Calculated properties

HfOs₂Sc (Fm3̄m) by DFT (r2SCAN) → modulus of rigidity (G) 104 GPa, tensile modulus 267 GPa
BiSc3Ti5O16 (C2/m) by DFT (r2SCAN) → modulus of rigidity (G) 51 GPa, tensile modulus 131 GPa
F₂₅Li₂Mg₂₂N₇ (P4/mmm) by r2SCAN+rVV10 → modulus of rigidity (G) 84 GPa, tensile modulus 201 GPa
Au₅Sr (P6/mmm) by DFT (r2SCAN) → modulus of rigidity (G) 27 GPa, tensile modulus 75 GPa
CoPt (Cmcm) by DFT (r2SCAN) → modulus of rigidity (G) 84 GPa, tensile modulus 226 GPa [experimental value: CoPt (phase not stated): Young's modulus 196.13 GPa (tempered after quenching, partly ordered)]
Dy₂HfMgO₆ (P2₁/c) by DFT (r2SCAN) → modulus of rigidity (G) 84 GPa, tensile modulus 216 GPa
Li₂O₅Si₂ (P2/c) by DFT (r2SCAN) → modulus of rigidity (G) 40 GPa, tensile modulus 102 GPa [experimental value: Li2O5Si2 (amorphous): shear modulus 30 GPa, Young's modulus 81.1 GPa]
SrCeGd11Cu3O24 (P1) by DFT (r2SCAN) → modulus of rigidity (G) 56 GPa, tensile modulus 148 GPa